{"formula": "hexagonal Sr5InGa5", "sg": "P-6m2, No. 187", "xc": "r2SCAN", "remark": "metallic, and in good metals electrons carry most of the heat", "bulk over shear modulus": 1.79, "longitudinal sound speed [km/s]": 3.62, "transverse sound speed [km/s]": 2.05, "mean sound speed [km/s]": 2.28, "Debye temperature [K]": 223, "minimum lattice thermal conductivity [W/(m K)]": 0.47}
{"formula": "tetragonal Ca2RhN2", "sg": "I4/mmm, No. 139", "xc": "r2SCAN", "interband ε2 (3 eV)": 8.5, "interband ε2 (5 eV)": 2.7}
{"formula": "rhombohedral Cu6Ga", "sg": "R-3, No. 148", "xc": "r2SCAN", "states at the Fermi level [per eV per atom]": 0.31}
{"formula": "LTO La2CuO4", "xc": "r2SCAN", "electron mass (along a) [m_e]": 1.1, "electron mass (along c) [m_e]": 1.2}
{"formula": "triclinic (NH4)2Zn(H2P2O7)2·2H2O", "sg": "P-1, No. 2", "xc": "r2SCAN + spin-orbit coupling", "valence spin splitting [meV]": 0.00, "valence spin splitting coefficient α [eV Å]": 0.00, "conduction spin splitting [meV]": 0.00, "conduction spin splitting coefficient α [eV Å]": 0.00}
{"formula": "tetragonal V5MoAl2", "sg": "P-4m2, No. 115", "xc": "r2SCAN", "shear modulus [GPa]": 61.1, "Young's modulus [GPa]": 165, "Poisson ratio": 0.35, "density [g/cm³]": 6.02, "hydrostatic bulk modulus [GPa]": 178, "universal anisotropy index": 0.75}
{"formula": "cubic GaAl3As4", "sg": "P-43m, No. 215", "xc": "r2SCAN", "mean electron effective mass [m_e]": 0.17}
{"formula": "tetragonal Y2Ni4Ga3Al", "sg": "P-4m2, No. 115", "xc": "r2SCAN", "formation energy [eV/atom]": -0.6}